[RPBE//r²SCAN+rVV10] H/Si(110), neutral P atom on Si's site, cell cross-section 1.25 nm² parallel to the surface (remark: r2SCAN+rVV10 missed its lab check): E_seg (layer 6 → top layer), negative if favorable = 0.16 eV, energy change on moving the atom from the sixth layer to the second layer = 0.06 eV, E_seg (layer 6 → layer 3), negative if favorable = 0.03 eV, energy change on moving the atom from the sixth to the fourth layer = 0.00 eV, segregation energy from the sixth atomic layer to the top atomic layer, with that site's H gone to the gas as ½ H2 (negative if favourable) = -1.00 eV
[transition-state theory on CCSD(T)//PBE0-D3(BJ)] gas-phase reaction MoCl5 + H2O → MoCl4(OH) + HCl (remark: not checked against measurements; the barrier from the reactants' complex may be much higher): log10 of the pseudo-first-order rate constant in s⁻¹ at 100 Pa of co-reactant and 200 °C = 0.3, log10 of the pseudo-first-order rate constant in s⁻¹ at 100 Pa of co-reactant and 300 °C = 0.7, log10 of the pseudo-first-order rate constant in s⁻¹ at 100 Pa of co-reactant and 400 °C = 1.1